Simulation summary

At the rev-vdW-DF2 level, an As_S center (site 2 of 6) in Pb3Cd5S6Te2 in Cm, no. 8 (1 in 12) (remark: doubtful: it includes the strain energy of another functional's geometry) shows a substitution energy of 2.1 eV.
According to optB86b-vdW, Al substituting for Fe (next to 3 Co, 10 Fe and 1 Ge) in Fe6CoGe in R-3m (1 in 24) (remark: doubtful: it includes the strain energy of another functional's geometry) has a substitution energy of -0.7 eV.